When Ag6AsPS8 (space group Pm, No. 6) is calculated with DFT-LDA (remark: doubtful: it includes the strain energy of another functional's geometry), the energy of mixing ΔE_mix (reference states: Ag3PS4 and Ag3AsS4, both in space group Pmn21) is 1.180 meV/atom.